First-principles data

At the DFT (r2SCAN) level, orthorhombic Dy₂Ni₃B₆ [Cmmm, orthorhombic] shows a density of 8.19 g/cm³, an energy above competing phases of 4 meV/atom and a states at Fermi level of 0.32 per eV per atom.

At the hybrid DFT (HSE06) level, monoclinic Zn₂Mn₂GeO₈ [C2/m, monoclinic] shows a calculated band gap of 3.06 eV.

At the HSE06, with r²SCAN's spin-orbit correction level, orthorhombic Ga₆GeAs₄Se₅ [Imm2, orthorhombic] (wavelength: 580, thickness: 500, diameter: 5, bias: 0, gap: HSE06, bands: semilocal) shows a calculated band gap in the photodiode of 1.26 eV.

At the Boltzmann equation in PET-MAD, on a structure that the potential relaxed and DFT didn't level, monoclinic Tl₂Ag₂La₄Cu₂Te₉ [C2/m, monoclinic] (temperature: 300) shows a mean lattice thermal conductivity at 300 K by the Boltzmann equation in a learned potential of 0.31 W/(m K), a lattice thermal conductivity in its best direction at 300 K by the Boltzmann equation in a learned potential of 0.41 W/(m K), a lattice thermal conductivity in its worst direction at 300 K by the Boltzmann equation in a learned potential of 0.22 W/(m K), a ratio of the best direction's lattice thermal conductivity to the worst's at 300 K by the Boltzmann equation in a learned potential of 1.85, a mean lattice thermal conductivity with one isotope of each element at 300 K by the Boltzmann equation in a learned potential of 0.31 W/(m K) and a mean width of the phonons, as a share of their frequency, at 300 K by the Boltzmann equation in a learned potential of 7.27 %.

According to isotropic Eliashberg theory in r²SCAN, tetragonal BaAlGe₃ [I4mm, tetragonal] (spin-orbit: if heavy) has a superconducting temperature by isotropic Eliashberg theory in r2SCAN, with any correction for spin-orbit coupling of 1.7 K.

At the DFT-PBEsol level, La4AlS3 [Pm-3m] shows a shear modulus of 41 GPa and a Young's modulus of 104 GPa.

At the r²SCAN+U level, WBO4 [I41/a] shows a calculated least direct gap of 2.96 eV and a calculated band gap with spin-orbit coupling of 2.76 eV.

According to DFT (r2SCAN), the (102) surface of Cd2Se3S [P21] has a surface energy of 0.36 J/m².

According to a thermal average over PBEsol's bands (fitted to HSE06's, with spin-orbit coupling), tetragonal CuPN₂ [I-42d, tetragonal] (carriers: holes) has a holes' conductivity mass on HSE06's bands of 2.740 mₑ.

According to r²SCAN+rVV10, a tetragonal Bi₂OSe₂(001) slab [P4/nmm, tetragonal] has a surface energy of 0.28 J/m².

At the r²SCAN+rVV10 level, tetragonal Ta₆Bi₂O [P-4m2, tetragonal] shows a net magnetic moment of 0.00 μB per atom.

According to r²SCAN+U, Mn2HF3 [P2/m] has a formation energy of -2.19 eV per atom.